[DFT (r2SCAN)] trigonal barium zinc tantalum oxide (Ba3ZnTa2O9) (space group #164), (10-13) surface: specific surface energy = 1.11 J m-2
[an optimally tuned hybrid with spin-orbit coupling] Cd3TeO6 (space group R-3): computed electronic band gap = 3.02 eV
[DFT (r2SCAN)] monoclinic NiNbO4 (space group #12): elongation ratio of the Wulff shape = 1.02, Wulff shape flatness = 1.11, fraction of the Wulff shape covered by the predominant {hkl} family = 34 %, mean surface energy of the equilibrium morphology = 0.79 J m-2, 5 nm particle formation energy = -1.994 eV atom⁻¹, equilibrium crystal shape (ECS) sphericity Ψ = 0.87
[DFT (r2SCAN)] monoclinic SmAl4C3N (space group #8): E_f = -0.60 eV atom⁻¹
[r²SCAN+U+rVV10] rhombohedral TlFe(CO3)(SeO3) (space group #146), (01-18) surface (remark: may be polar): specific surface energy = 0.56 J m-2
[DFT (r2SCAN)] tetragonal Ti2W (space group #139): B_0 = 148 GPa
[DFT (r2SCAN)] triclinic Nb4O9(O2) (space group #1): ρ = 4.61 g/cm^3, signed distance to the hull of all other phases (positive above) = 93 meV atom⁻¹, E_coh = 6.40 eV atom⁻¹
[DFT (r2SCAN)] trigonal NiPd2Te2 (space group #150): ρ = 8.62 g/cm^3, signed distance to the hull of all other phases (positive above) = 16 meV atom⁻¹, E_coh = 3.78 eV atom⁻¹, DOS at E_F = 0.36 per eV per atom
[DFT (r2SCAN)] Ni3Pt6InSn2Sb6 (space group Cmcm), (001) surface: H adsorption energy (r2SCAN) = 0.08 eV, S adsorption energy (r2SCAN) = 0.10 eV, r²SCAN adsorption energy difference ΔE_H* − ΔE_S* = -0.02 eV
[DFT (r2SCAN)] Zr21Si6C6N22 (space group P-3m1): shear modulus G = 179 GPa, tensile modulus = 433 GPa
[DFT (r2SCAN)] tetragonal SrRu2As2 (space group #139): total magnetic moment per atom = 0.00 μB/atom
[derived from HSE06, and from the study of doping limits (r²SCAN+rVV10, against HSE06's band edges)] orthorhombic MgSb2S4 (space group #62): doping-limit window width = 1.09 eV